Calculated properties

Within DD-r2SCAN, the oxygen-titanium pair (O_C–Ti_Si) in 4H-SiC (most favourable atomic arrangement for each defect charge) (remark: not checked against measurements) is found to have a lowest principal value of the elastic dipole (positive if it expands the crystal) (charge +2, Fermi level at the valence band top) of -7.2 eV, a middle principal value of the elastic dipole (positive if it expands the crystal) (charge +2, Fermi level at the valence band top) of 5.5 eV and a highest principal value of the elastic dipole (positive if it expands the crystal) (charge +2, Fermi level at the valence band top) of 13.1 eV. The gold-oxygen pair (Au_Si–O_i) in diamond cubic Si [Fd-3m] (most favourable atomic arrangement for each defect charge) was studied in DFT-r2SCAN, where its lowest principal value of the elastic dipole (positive if it expands the crystal) (charge +1, Fermi level at the valence band top) equals -0.5 eV, its middle principal value of the elastic dipole (positive if it expands the crystal) (charge +1, Fermi level at the valence band top) equals 2.8 eV and its highest principal value of the elastic dipole (positive if it expands the crystal) (charge +1, Fermi level at the valence band top) equals 22.2 eV. Within DFT-HSE06, the calcium-phosphorus pair (Ca_Ga–P_N) in alpha-GaN (most favourable atomic arrangement for each defect charge) (remark: not checked against measurements) is found to have a lowest principal value of the elastic dipole (positive if it expands the crystal) (charge 0) of 18.4 eV, a middle principal value of the elastic dipole (positive if it expands the crystal) (charge 0) of 36.3 eV and a highest principal value of the elastic dipole (positive if it expands the crystal) (charge 0) of 36.3 eV. The carbon-yttrium pair (C_O–Y_Hf) in polar orthorhombic HfO2 [Pca2_1] (most favourable atomic arrangement for each defect charge) was studied in DD-r2SCAN (remark: not checked against measurements), where its lowest principal value of the elastic dipole (positive if it expands the crystal) (charge +1, Fermi level at the valence band top) equals 8.4 eV, its middle principal value of the elastic dipole (positive if it expands the crystal) (charge +1, Fermi level at the valence band top) equals 15.7 eV and its highest principal value of the elastic dipole (positive if it expands the crystal) (charge +1, Fermi level at the valence band top) equals 24.4 eV. Within DFT-HSE06, the magnesium-sulfur pair (Mg_Si–S_O) in quartz (SiO2) [P3_221] (most favourable atomic arrangement for each defect charge) (remark: the supercell may bias an open shell's anisotropy; not checked against measurements) is found to have a lowest principal value of the elastic dipole (positive if it expands the crystal) (charge -1, Fermi level at the valence band top) of 1.0 eV, a middle principal value of the elastic dipole (positive if it expands the crystal) (charge -1, Fermi level at the valence band top) of 2.6 eV and a highest principal value of the elastic dipole (positive if it expands the crystal) (charge -1, Fermi level at the valence band top) of 12.1 eV. Within DD-r2SCAN, the carbon-yttrium pair (C_Al–Y_Al) in alpha-Al2O3 (most favourable atomic arrangement for each defect charge) (remark: not checked against measurements) is found to have a lowest principal value of the elastic dipole (positive if it expands the crystal) (charge +1, Fermi level at the valence band top) of 16.8 eV, a middle principal value of the elastic dipole (positive if it expands the crystal) (charge +1, Fermi level at the valence band top) of 23.8 eV and a highest principal value of the elastic dipole (positive if it expands the crystal) (charge +1, Fermi level at the valence band top) of 35.9 eV. The beryllium-hydrogen pair (Be_C–H_i) in C [Fd-3m] (most favourable atomic arrangement for each defect charge) was studied in DFT-r2SCAN, where its lowest principal value of the elastic dipole (positive if it expands the crystal) (charge -1, Fermi level at the valence band top) equals 11.4 eV, its middle principal value of the elastic dipole (positive if it expands the crystal) (charge -1, Fermi level at the valence band top) equals 18.2 eV and its highest principal value of the elastic dipole (positive if it expands the crystal) (charge -1, Fermi level at the valence band top) equals 20.5 eV.